Computed values

Task: estimate the LAK on r2SCAN geometries result for an O atom (bonded to 1 In and 2 Zn; 3.63 Å from the defect) at an O vacancy (charge 0; the missing O was bonded to 2 Ga and 1 Zn; nearest metals Ga at 1.7 Å, Ga at 1.8 Å, Zn at 1.9 Å, Zn at 2.9 Å and Zn at 3.6 Å) in InGaZnO₄ in a low-density amorphous state at 5.24 g/cm³ (remark: such values missed their lab check; a learned potential made the glass).
Answer: quadrupole coupling C_Q of ¹⁷O 3.60 MHz